Sn(NMe2)4 adsorbed on α-cristobalite SiO2(101) with 2.4 OSiMe3 and 2.4 OH per nm² (molecularly adsorbed at 0.61 per nm²) was studied in r2SCAN+rVV10 (remark: one of several forms of this termination; at best metastable, as a reacted form is lower in r2SCAN+rVV10), where its length of the shortest O-H···N H-bond, measured from the surface H atom to the acceptor equals 1.73 Å, its largest Sn-N bond length change, adsorbed minus free molecule equals 0.044 Å and its largest C-N bond length change, adsorbed minus free molecule equals 0.017 Å.